{"formula": "Cu2CdSnO4", "sg": "P-3m1", "case": "-0.8% biaxial strain in the (11-20) plane", "xc": "DFT (PBE)", "theoretical band gap [eV]": 0.0}